At the r²SCAN level, tetragonal Pt6MnMg (P4/mmm, No. 123) shows a Mn 3d projected DOS at the Fermi level (states/eV per Mn atom) of 0.24 and a Pt 5d projected DOS at the Fermi level (states/eV per Pt atom) of 0.82.

According to r²SCAN, tetragonal Bi3Pd12Sb (P4/mmm, No. 123) has a Pd 4d projected DOS at the Fermi level (states/eV per Pd atom) of 0.72, a Bi 6s projected DOS at the Fermi level (states/eV per Bi atom) of 0.060, a Bi 6p projected DOS at the Fermi level (states/eV per Bi atom) of 1.13, a Sb 5s projected DOS at the Fermi level (states/eV per Sb atom) of 0.050 and a Sb 5p projected DOS at the Fermi level (states/eV per Sb atom) of 1.03.

According to r²SCAN, monoclinic Pt8PdFe2 (C2/m, No. 12) has a Fe 3d projected DOS at the Fermi level (states/eV per Fe atom) of 0.55, a Pd 4d projected DOS at the Fermi level (states/eV per Pd atom) of 0.66 and a Pt 5d projected DOS at the Fermi level (states/eV per Pt atom) of 0.69.

At the r²SCAN level, tetragonal RuCaAs2 (P4/nmm, No. 129) shows a Ca 3d projected DOS at the Fermi level (states/eV per Ca atom) of 0.18, a Ru 4d projected DOS at the Fermi level (states/eV per Ru atom) of 0.78, an As 4s projected DOS at the Fermi level (states/eV per As atom) of 0.009 and an As 4p projected DOS at the Fermi level (states/eV per As atom) of 0.23.

According to r2SCAN+rVV10, rhombohedral Bi3As (R3m, No. 160) has a Bi 6s projected DOS at the Fermi level (states/eV per Bi atom) of 0.011, a Bi 6p projected DOS at the Fermi level (states/eV per Bi atom) of 0.072, an As 4s projected DOS at the Fermi level (states/eV per As atom) of 0.011 and an As 4p projected DOS at the Fermi level (states/eV per As atom) of 0.10.

According to r²SCAN, hexagonal Zn5Pt (P-62m, No. 189) has a Pt 5d projected DOS at the Fermi level (states/eV per Pt atom) of 0.17 and a Zn 3d projected DOS at the Fermi level (states/eV per Zn atom) of 0.007.

According to r²SCAN, monoclinic GaBa4O (P2_1/m, No. 11) has a Ba 5d projected DOS at the Fermi level (states/eV per Ba atom) of 0.44, a Ga 4s projected DOS at the Fermi level (states/eV per Ga atom) of 0.019, a Ga 4p projected DOS at the Fermi level (states/eV per Ga atom) of 1.05 and an O 2p projected DOS at the Fermi level (states/eV per O atom) of 0.028.

At the r²SCAN level, tetragonal Al2Cu2PdNiZr2 (P-4m2, No. 115) shows a Zr 4d projected DOS at the Fermi level (states/eV per Zr atom) of 0.65, a Ni 3d projected DOS at the Fermi level (states/eV per Ni atom) of 0.44, a Pd 4d projected DOS at the Fermi level (states/eV per Pd atom) of 0.16, a Cu 3d projected DOS at the Fermi level (states/eV per Cu atom) of 0.14 and an Al 3p projected DOS at the Fermi level (states/eV per Al atom) of 0.27.

According to r²SCAN, monoclinic Sn2RuLa (P2_1/m, No. 11) has a La 5d projected DOS at the Fermi level (states/eV per La atom) of 0.37, a La 4f projected DOS at the Fermi level (states/eV per La atom) of 0.076, a Ru 4d projected DOS at the Fermi level (states/eV per Ru atom) of 0.43, a Sn 5s projected DOS at the Fermi level (states/eV per Sn atom) of 0.025 and a Sn 5p projected DOS at the Fermi level (states/eV per Sn atom) of 0.18.

According to r²SCAN, hexagonal ZnAgY (P6_3/mmc, No. 194) has an Y 4d projected DOS at the Fermi level (states/eV per Y atom) of 1.21, an Ag 4d projected DOS at the Fermi level (states/eV per Ag atom) of 0.049 and a Zn 3d projected DOS at the Fermi level (states/eV per Zn atom) of 0.008.

At the r²SCAN level, hexagonal Cs7O (P-6m2, No. 187) shows an O 2p projected DOS at the Fermi level (states/eV per O atom) of 0.054.

At the r²SCAN level, monoclinic Al4Sr5 (C2/m, No. 12) shows a Sr 4d projected DOS at the Fermi level (states/eV per Sr atom) of 0.49 and an Al 3p projected DOS at the Fermi level (states/eV per Al atom) of 0.78.

According to r²SCAN, orthorhombic Cr2V3B6 (Cmmm, No. 65) has a V 3d projected DOS at the Fermi level (states/eV per V atom) of 0.96, a Cr 3d projected DOS at the Fermi level (states/eV per Cr atom) of 1.08 and a B 2p projected DOS at the Fermi level (states/eV per B atom) of 0.072.

According to r²SCAN, VW2 (I4/mmm) has a V 3d projected DOS at the Fermi level (states/eV per V atom) of 0.42 and a W 5d projected DOS at the Fermi level (states/eV per W atom) of 0.29.

According to r²SCAN, VFe2Zn (Fm-3m) has a V 3d projected DOS at the Fermi level (states/eV per V atom) of 0.78, a Fe 3d projected DOS at the Fermi level (states/eV per Fe atom) of 1.83 and a Zn 3d projected DOS at the Fermi level (states/eV per Zn atom) of 0.036.

At the r²SCAN level, tetragonal IrRu4Hf5 (P4/mmm, No. 123) shows a Hf 5d projected DOS at the Fermi level (states/eV per Hf atom) of 0.23, a Ru 4d projected DOS at the Fermi level (states/eV per Ru atom) of 0.27 and an Ir 5d projected DOS at the Fermi level (states/eV per Ir atom) of 0.46.

According to r²SCAN, hexagonal SnPt2Gd (P6_3/mmc, No. 194) has a Gd 5d projected DOS at the Fermi level (states/eV per Gd atom) of 0.50, a Gd 4f projected DOS at the Fermi level (states/eV per Gd atom) of 0.029, a Pt 5d projected DOS at the Fermi level (states/eV per Pt atom) of 0.19, a Sn 5s projected DOS at the Fermi level (states/eV per Sn atom) of 0.035 and a Sn 5p projected DOS at the Fermi level (states/eV per Sn atom) of 0.54.

At the r²SCAN level, monoclinic Au3PdMg6 (P2_1/m, No. 11) shows a Pd 4d projected DOS at the Fermi level (states/eV per Pd atom) of 0.13 and an Au 5d projected DOS at the Fermi level (states/eV per Au atom) of 0.042.

At the r²SCAN level, cubic CdNi (Fd-3m, No. 227) shows a Ni 3d projected DOS at the Fermi level (states/eV per Ni atom) of 0.80 and a Cd 4d projected DOS at the Fermi level (states/eV per Cd atom) of 0.007.

According to r²SCAN, Y4Ni2AlGe4 (C2/m) has an Y 4d projected DOS at the Fermi level (states/eV per Y atom) of 0.37, a Ni 3d projected DOS at the Fermi level (states/eV per Ni atom) of 0.45, an Al 3p projected DOS at the Fermi level (states/eV per Al atom) of 0.17, a Ge 4s projected DOS at the Fermi level (states/eV per Ge atom) of 0.013 and a Ge 4p projected DOS at the Fermi level (states/eV per Ge atom) of 0.19.

According to r²SCAN, orthorhombic Fe4BaNaAs4 (Cmmm, No. 65) has a Ba 5d projected DOS at the Fermi level (states/eV per Ba atom) of 0.26, a Fe 3d projected DOS at the Fermi level (states/eV per Fe atom) of 0.85, an As 4s projected DOS at the Fermi level (states/eV per As atom) of 0.012 and an As 4p projected DOS at the Fermi level (states/eV per As atom) of 0.095.

At the r²SCAN level, orthorhombic Ag5Pd5Sr2 (Pmmm, No. 47) shows a Sr 4d projected DOS at the Fermi level (states/eV per Sr atom) of 0.15, a Pd 4d projected DOS at the Fermi level (states/eV per Pd atom) of 0.23 and an Ag 4d projected DOS at the Fermi level (states/eV per Ag atom) of 0.030.

According to r²SCAN, tetragonal Sn4Ir3RhBa2 (P-4m2, No. 115) has a Ba 5d projected DOS at the Fermi level (states/eV per Ba atom) of 0.52, a Rh 4d projected DOS at the Fermi level (states/eV per Rh atom) of 0.70, an Ir 5d projected DOS at the Fermi level (states/eV per Ir atom) of 0.65, a Sn 5s projected DOS at the Fermi level (states/eV per Sn atom) of 0.054 and a Sn 5p projected DOS at the Fermi level (states/eV per Sn atom) of 0.52.

At the r²SCAN level, tetragonal RuBaSi (P4/nmm, No. 129) shows a Ba 5d projected DOS at the Fermi level (states/eV per Ba atom) of 0.54, a Ru 4d projected DOS at the Fermi level (states/eV per Ru atom) of 0.41 and a Si 3p projected DOS at the Fermi level (states/eV per Si atom) of 0.31.